Computed values

At the HSE06 hybrid DFT level, orthorhombic Cu₃AsSe₄ [Fmm2, no. 42] shows an average DOS within approximately ±0.4 eV of the Fermi level of 0.111 states/eV per atom. According to mBEEF, monoclinic AgBi₂F₈ [C2/m, no. 12] has an average DOS within approximately ±0.4 eV of the Fermi level of 0.274 states/eV per atom. According to N12, tetragonal Mo₁₀CuNiAl₄ [I-42m, no. 121] has an average DOS within approximately ±0.4 eV of the Fermi level of 0.662 states/eV per atom. According to DFT (PBEsol), monoclinic ordered Hf₀.₅Zr₀.₅Ga [C2, no. 5] (under biaxial strain of -4.5% in the (100) plane) has an average DOS within approximately ±0.4 eV of the Fermi level of 0.625 states/eV per atom, a strain-induced change in total energy of 68.21 meV/atom and an avg. in-plane stress (+ = tension) of -13.30 GPa. According to r2SCAN meta-GGA, W2Pt2AlCu [P21/m] (-3% biaxial strain in the (001) plane) has an average DOS within approximately ±0.4 eV of the Fermi level of 0.432 states/eV per atom, a strain-induced change in total energy of 33.32 meV/atom and an avg. in-plane stress (+ = tension) of -13.04 GPa. At the HSE06 hybrid DFT level, rhombohedral Ga₇N₂As₃Sb₂ [R3m, no. 160] shows an average DOS within approximately ±0.4 eV of the Fermi level of 0.092 states/eV per atom. According to HSE06 hybrid DFT, trigonal W₃Si₅C₈ [P3m1, no. 156] has an average DOS within approximately ±0.4 eV of the Fermi level of 0.272 states/eV per atom. According to rMS-RPBEl, orthorhombic Ni₆Pd₂Sn₃Sb [Pmm2, no. 25] (under uniaxial strain of +1% in the [001] direction, other dimensions fixed) has an average DOS within approximately ±0.4 eV of the Fermi level of 0.660 states/eV per atom. At the DFT (PBEsol) level, monoclinic V₁₀CuAu [C2/m, no. 12] ([010]–[100] shear strain: +4.5%) shows an average DOS within approximately ±0.4 eV of the Fermi level of 1.075 states/eV per atom, a strain-induced change in total energy of 6.149 meV/atom and a shear component of the stress tensor of 3.302 GPa. According to vdW-DF2, TaNbMo12 [R-3] has an average DOS within approximately ±0.4 eV of the Fermi level of 0.593 states/eV per atom. According to DFT-LDA, trigonal InBi₄Se₇ [P-3m1, no. 164] (under biaxial strain of -1% in the (0001) plane) (remark: doubtful: the average over energy may be far from the value at the Fermi level itself, and can even change the other way) has an average DOS within approximately ±0.4 eV of the Fermi level of 0.238 states/eV per atom. According to SG4, monoclinic Cu₂ZnSnS₃Se [Cc, no. 9] has an average DOS within approximately ±0.4 eV of the Fermi level of 0.298 states/eV per atom. At the DFT (PBEsol) level, orthorhombic Pd₆AlSb [Amm2, no. 38] shows an average DOS within approximately ±0.4 eV of the Fermi level of 0.451 states/eV per atom. At the r²SCAN+rVV10 level, Ti4PtNiAl6 [Imm2] (+1% biaxial strain in the (001) plane) shows an average DOS within approximately ±0.4 eV of the Fermi level of 0.664 states/eV per atom, a strain-induced change in total energy of 2.259 meV/atom and an avg. in-plane stress (+ = tension) of 2.241 GPa. At the DFT (PBEsol) level, orthorhombic Ta₄WCr₃N₄ [Amm2, no. 38] shows an average DOS within approximately ±0.4 eV of the Fermi level of 0.339 states/eV per atom, a G_VRH of 187.8 GPa, a Young's modulus (Voigt–Reuss–Hill average) of 473.1 GPa, a Poisson's ratio from the Hill-averaged bulk and shear moduli of 0.260, a longitudinal acoustic velocity (polycrystalline average) of 6.473 km/s and a speed of sound (shear waves, polycrystal) of 3.686 km/s. At the optB88-vdW level, cubic Hf₄Pd₇Ge₆ [Im-3m, no. 229] (at a pressure of 2.5 GPa) shows an average DOS within approximately ±0.4 eV of the Fermi level of 0.643 states/eV per atom.